We ran r2SCAN + SOC on hole transport in NaCuTe (No. 129) and found that its max. power factor/τ (Seebeck magnitude ≥ 100 μV/K, T = 300 K) is 5.9 ×10¹⁰ W/(m K² s).
When free carriers (electrons) in Ag₃In(AsO₄)₂ (No. 12) is calculated with HSE06 + SOC, the (PF/τ)_max (300 K) is 2.3 ×10¹⁰ W/(m K² s), the (PF/τ)_max (600 K) is 6.5 ×10¹⁰ W/(m K² s) and the (PF/τ)_max (900 K) is 12 ×10¹⁰ W/(m K² s).